Ru2Mn2Cu3CaO12 (C2/m) was studied in r²SCAN, where its ⟨ε2^inter⟩ (λ = 800–2500 nm) equals 9.5, its volume-normalized absorption cross-section of a small spherical particle in water, averaged over λ = 700–1350 nm equals 7.2 μm² per μm³ and its volume-normalized absorption cross-section of a small spherical particle in water, averaged over λ = 400–700 nm equals 14.8 μm² per μm³.

Within r²SCAN, V6C5 (P3112) is found to have a ⟨ε2^inter⟩ (λ = 800–2500 nm) of 48.5, a volume-normalized absorption cross-section of a small spherical particle in water, averaged over λ = 700–1350 nm of 4.4 μm² per μm³ and a volume-normalized absorption cross-section of a small spherical particle in water, averaged over λ = 400–700 nm of 14.7 μm² per μm³.

Within r²SCAN, NbTi5C3 (C2/m) is found to have a ⟨ε2^inter⟩ (λ = 800–2500 nm) of 22.4, a volume-normalized absorption cross-section of a small spherical particle in water, averaged over λ = 700–1350 nm of 6.6 μm² per μm³ and a volume-normalized absorption cross-section of a small spherical particle in water, averaged over λ = 400–700 nm of 13.4 μm² per μm³.

Within r2SCAN+rVV10, ScNi2Al (Fm-3m) is found to have a ⟨ε2^inter⟩ (λ = 800–2500 nm) of 27.0, a volume-normalized absorption cross-section of a small spherical particle in water, averaged over λ = 700–1350 nm of 7.5 μm² per μm³ and a volume-normalized absorption cross-section of a small spherical particle in water, averaged over λ = 400–700 nm of 20.1 μm² per μm³.

Within r²SCAN, Ti4MgN5 (Immm) is found to have a ⟨ε2^inter⟩ (λ = 800–2500 nm) of 20.2, a volume-normalized absorption cross-section of a small spherical particle in water, averaged over λ = 700–1350 nm of 9.4 μm² per μm³ and a volume-normalized absorption cross-section of a small spherical particle in water, averaged over λ = 400–700 nm of 26.4 μm² per μm³.

Lu11Ge10 (I4/mmm) was studied in r²SCAN, where its ⟨ε2^inter⟩ (λ = 800–2500 nm) equals 26.8, its volume-normalized absorption cross-section of a small spherical particle in water, averaged over λ = 700–1350 nm equals 4.3 μm² per μm³ and its volume-normalized absorption cross-section of a small spherical particle in water, averaged over λ = 400–700 nm equals 12.1 μm² per μm³.

Within r²SCAN, Al2AgLi2 (R-3m) is found to have a ⟨ε2^inter⟩ (λ = 800–2500 nm) of 6.3, a volume-normalized absorption cross-section of a small spherical particle in water, averaged over λ = 700–1350 nm of 8.1 μm² per μm³ and a volume-normalized absorption cross-section of a small spherical particle in water, averaged over λ = 400–700 nm of 12.6 μm² per μm³.

L12 Ni3Si was studied in r2SCAN+rVV10, where its ⟨ε2^inter⟩ (λ = 800–2500 nm) equals 52.2, its volume-normalized absorption cross-section of a small spherical particle in water, averaged over λ = 700–1350 nm equals 2.16 μm² per μm³ and its volume-normalized absorption cross-section of a small spherical particle in water, averaged over λ = 400–700 nm equals 15.7 μm² per μm³.